* CaMgSn (space group P-62m): r2SCAN meta-GGA formation energy from the elements -0.65 eV/atom
* BaHo2S4 (space group Pnma): r2SCAN+rVV10 G 37.0 GPa, Young's modulus E 94.0 GPa, Poisson's ratio 0.27, volumetric mass density 5.63 g cm⁻³, B 67.8 GPa, universal anisotropy factor A_U 0.10; vs experiment: density 5.5 g/cm³ (CaFe2O4 type, X-ray density)
* CaRhSn5 (space group P4/mmm): r2SCAN meta-GGA mean atoms-in-molecules (AIM) charge on Ca 1.35 e, mean atoms-in-molecules (AIM) charge on Rh -0.86 e, mean atoms-in-molecules (AIM) charge on Sn -0.10 e
* KTl2NpF8 (space group I-4m2): r2SCAN+U first-neighbor distance r(Np–F) 2.20 Å, first-neighbor distance r(K–F) 2.74 Å, first-neighbor distance r(Tl–F) 2.77 Å